Calculated properties

rhombohedral PtCu6 (R-3m) by r²SCAN -> F adsorption energy (r2SCAN) -0.50 eV
α-TiO (C2/m), (010) surface by r²SCAN -> F adsorption energy (r2SCAN) -2.23 eV
rhombohedral TiNbC2 (R-3m), (10-14) surface plane by r²SCAN -> F adsorption energy (r2SCAN) -0.87 eV
tetragonal Ta4BeSi3As4 (P-42m), (001) surface plane, slab: large by r²SCAN -> F adsorption energy (r2SCAN) 0.01 eV
CrB-type HfAl (Cmcm), (010) surface, slab: large by r²SCAN -> F adsorption energy (r2SCAN) -1.57 eV
tetragonal Co5Au2Al6 (I4/mmm), (110) surface plane, slab: large by r²SCAN -> F adsorption energy (r2SCAN) -1.04 eV
W4Pd2C3 (P63/mmc), (0001) surface, slab: large by r²SCAN -> F adsorption energy (r2SCAN) -0.64 eV
orthorhombic TaAg2Al5 (Pmma), (001) surface plane, slab: large by r²SCAN -> F adsorption energy (r2SCAN) 0.00 eV
Pd2PtCu4 (P-1) by r²SCAN -> F adsorption energy (r2SCAN) -0.24 eV
Zr2Ir (I4/mcm), slab: large by r²SCAN -> F adsorption energy (r2SCAN) -2.94 eV
Mg4ScHf3N8 (R-3m), (01-12) surface, slab: large by r²SCAN -> F adsorption energy (r2SCAN) -0.11 eV
TiGa2Al2 (I4/mmm), (114) surface, slab: large by r²SCAN -> F adsorption energy (r2SCAN) -1.70 eV
tetragonal Au2NiAl (P4mm), (001) surface plane by r²SCAN -> F adsorption energy (r2SCAN) 0.47 eV
Pt2Ti9N8 (R-3m), (0001) surface, slab: large by r²SCAN -> F adsorption energy (r2SCAN) 0.23 eV
rhombohedral Ti12Pt2Au4C9 (R-3m), (0001) surface plane by r²SCAN -> F adsorption energy (r2SCAN) 0.80 eV
cubic Pd2CuSb (Fm-3m), (110) surface plane, slab: large by r²SCAN -> F adsorption energy (r2SCAN) -0.14 eV